First-principles data

Formula, Case, Functional, Remark, "Log10 of the net rate per site in s⁻¹, ignoring competing reactions (150 °C)", "Log10 of the net rate per site in s⁻¹, ignoring competing reactions (250 °C)", "Log10 of the net rate per site in s⁻¹, ignoring competing reactions (350 °C)"
amorphous SiO2 with 4.1×10¹⁴ OH/cm², "reaction [C4H9O3P]H* + Mo(NtBu)2(NMe2)2 → [C4H9O3P]Mo(NtBu)2(NMe2)* + HNMe2 (Mo(NtBu)2(NMe2)2 = bis(tert-butylimido)bis(dimethylamido)molybdenum) at a full inhibitor layer of butylphosphonic acid (bound by BuPO3H2 + OH* → PC4H10O3* + H2O; 3.4 per nm²), less one molecule per cell,, 1.45 nm² slab cell, gas phase at 10 Pa", transition-state theory on ωB97M-V//r²SCAN+rVV10, "not checked against measurements; a chelated product may be lower; a lower path may exist; from a constrained structure, not a true saddle; one patch of a glass that a learned potential made; the slab has a lower form; the top may be a constrained point on the way into the layer; with estimated vibrations", 0.4, -1.2, -2.3